First-principles data

formula  system  functional  remark  net s spin on the atom (in its PAW sphere) [electrons]  net p spin on the atom (in its PAW sphere) [electrons]
amorphous InGaZnO4  O atom (neighbours Ga at 1.84 Å (which has 4 O), In at 2.23 Å (4 O), Zn at 2.35 Å (5 O), In at 2.40 Å (6 O); 5.22 Å from the defect) at an O vacancy holding one H (charge 0; as H on metal; the missing O was bonded to 3 In; nearest metals In at 2.0 Å, In at 2.2 Å, In at 2.3 Å, Zn at 3.1 Å and In at 3.1 Å)  HSE06 on r2SCAN geometries  a learned potential made the glass; the structure isn't a minimum in HSE06; it may ionize in a larger cell; this form is never the stable one in HSE06  0.005  0.036